Computed values

the reaction HCOOH* → CHOH* + O* on Ir(111) precovered with 1.9 (EtCp) per nm² (1.61 nm² cell) was studied in rev-vdW-DF2 (remark: this method missed its lab check on clean surfaces' barriers; any barrier to entering the layer is left out), where its transition-state energy referenced to the vapour-phase reactant equals 0.19 eV.

One triplet O2 molecule in vitreous Hf$_{2}$Si$_{2}$O$_{5}$N$_{2}$ (in the limiting constriction of one cell, whose centre lies 1.23 Å from the nearest atom of the undistorted network, shortest contact 2.16 Å for O···Hf) was studied in r2SCAN on r2SCAN+rVV10 geometries (remark: not checked against measurements; a learned potential made the glass; bonds of the glass change; the search can miss sites where the gas takes an electron or reacts; for the intact gas, which may also react with the glass; what the saddle joins is unconfirmed; the gas is partly an ion, which semilocal DFT favours; some of the gas's spin passes to the glass; the top is approximate, as no saddle converged), where its activation energy of permeability (peak of the lowest-barrier path across the glass, gas-phase reference) equals 2.64 eV and its energy barrier for diffusion along the easiest path through the glass (highest point minus lowest-energy site) equals 2.83 eV.

Si–N scission by H$_{3}$PO$_{4}$(aq) at SiF$_{2}$-NH in cyclo-SiF$_{2}$NH(SiH$_{2}$NH) (Si3N4 cluster model) (associative attack at 1 molar etchant, with 3 more water molecules included explicitly) was studied in LC-ωPBE-D3(BJ)/SMD//B3LYP-D4 (remark: this method missed its lab check), where its Gibbs energy change ΔG for forming the prereaction complex from the separated reactants at 25 °C equals 30.7 kJ mol⁻¹, its G(first intermediate, adduct) − G(separated reactants) at 25 °C equals 22.7 kJ mol⁻¹, its free energy of the second transition state (2 hydrogen transfers) with respect to the isolated reactants at 25 °C equals 26.5 kJ mol⁻¹, its ΔG(separated reactants → adduct Int2) at 25 °C equals -60.6 kJ mol⁻¹, its G(TS3, H transfer) − G(isolated reactants) at 25 °C equals -42.0 kJ mol⁻¹ and its ΔG(separated reactants → adduct IM3) at 25 °C equals -40.1 kJ mol⁻¹.

Within RPBE at r2SCAN's lattice, B$_\text{Ga}$-N$_\text{i}$ in wurtzite GaN (charge 0, Cs symmetry, local vibrational mode: the highest of 10, an asymmetric N-N-B stretch) is found to have a harm. freq. of 1283 1/cm.

An O atom (neighbours Ga at 1.80 Å (which has 4 O), Ga at 1.83 Å (4 O)) in Ga-Zn-O in the amorphous phase (Ga:Zn at. ratio 2:1) (quenched structure 6, no defects, broadening of 1 eV, energy axis shifted so the ZnO peak matches experiment) was studied in r2SCAN with half a core hole (remark: not checked against measurements; a learned potential made the glass), where its O K-edge XAS peak cross-section (1st of 2 peaks) equals 1.20 Mb and its peak absorption cross section at the oxygen K edge (2nd peak out of 2) equals 1.17 Mb.

Within r2SCAN on HSE06 geometries, B$_\text{Ga}$-V$_\text{Ga}$ in zinc blende GaAs in F$\bar{4}$3m (charge -1, spin 1, about Cs symmetry, nucleus: Ga with 4 As at 2.44 to 2.50 Å, 4.32 Å from the atom with the most spin, mean of 2 alike) (remark: the isotropic part lacks core polarization; in a test radical the isotropic part was over 25% off the all-electron value) is found to have a gallium-69 contact hyperfine constant of -12.5 MHz and a Ga-69 dipolar hyperfine constant A$_{dip}$ (A∥ = A$_{iso}$ + 2A_dip) of 1.02 MHz.

Within PBEsol on HSE06 geometries, a Tc$_\text{Si}$ center in alpha-quartz SiO$_{2}$ in P3$_{2}$21 (charge -1, spin 2, about C2 symmetry, nucleus: Tc with 4 O at 1.93 to 1.97 Å, part of the defect and with the most spin) is found to have a ∫(ρ↑ − ρ↓) dV over the atom's Voronoi cell of 3.113 electrons.

interstitially incorporated Sn in amorphous Ta$_{40}$W$_{35}$Si$_{25}$ (largest-void insertion with ionic relaxation, mean of the per-site values) was studied in r2SCAN (remark: this method missed its lab check; a learned potential made the glass; single hops understate the barrier to diffusion), where its E$_{m}$ of the easiest single hop equals 1.88 eV.

the Rh(2,4-pentanedionate)3 surface species on (100)-oriented rhodium (acac: acetylacetonate) was studied in optB88-vdW//rev-vdW-DF2 (remark: the same calculation in rev-vdW-DF2 missed its lab check on binding energies), where its free energy of adsorption with harmonic vibrational contributions at 200 °C and 10 Pa equals -1.27 eV, its free energy of adsorption with harmonic vibrational contributions at 300 °C and 10 Pa equals -0.90 eV and its free energy of adsorption with harmonic vibrational contributions at 400 °C and 10 Pa equals -0.53 eV.

γ-InSe:Br (R3m) with 3.12% of Se replaced by Br (5.3 × 10^20 cm^-3) (bulk layered host, neutral dopant superlattice, site next to 3 In on the +z side of its layer, pristine r2SCAN+rVV10 lattice constants, dopant site symmetry 3m, without spin-orbit coupling) was studied in LAK on r2SCAN+rVV10 geometries (remark: not checked against measurements; another form is close in energy, and other methods may prefer it), where its electron–dopant coupling strength (RMS matrix element × cell volume, Δk = 0.94 Å⁻¹, 0.76 eV from the CB edge) equals 61 eV Å³.

Within PBEsol on HSE06 geometries, interstitial O (charge -2; 2.2 Å into the amorphous InGaZn4O7 from the interface; nearest its centre are O at 0.0 Å, In at 2.1 Å and In at 2.1 Å) in a stack of a-Al$_{2}$O$_{3}$ on a-InGaZn$_{4}$O$_{7}$ (remark: atoms' shifts narrowly missed their lab check; one small model of the interface; includes a wider rearrangement of the stack) is found to have an O 1s ΔBE due to the defect (initial state, single atom, r = 2.9 Å from the defect centre) of -0.57 eV, a change in Zn 2p binding energy on introducing the defect (initial-state model, single atom, lower in value of 2 kinds of site 3.0 Å from the defect centre) of -0.43 eV, a change in Zn 2p binding energy on introducing the defect (initial-state model, single atom, higher in value of 2 kinds of site 3.0 Å from the defect centre) of -0.36 eV, an O 1s ΔBE due to the defect (initial state, single atom, r = 3.0 Å from the defect centre) of -0.86 eV, an O 1s ΔBE due to the defect (initial state, single atom, r = 3.1 Å from the defect centre) of -0.40 eV and a Zn 2p ΔBE due to the defect (initial state, single atom, r = 3.2 Å from the defect centre) of -0.69 eV.

Within r2SCAN + one-dimensional multiphonon theory with HSE06 coupling, C$_\text{O}$-H$_\text{i}$ in corundum (Al$_{2}$O$_{3}$) (net magnetization 0 μB (q = +1), 1 μB (q = 0)) (remark: a lower electronic state was found; one vibration describes it poorly; depends on where the coupling is taken; such values missed their lab check badly, and real capture can be far faster) is found to have a hole trapping cross-section at 300 K, direct multiphonon mechanism, trap charge 0 before capture of 5.6e-15 cm².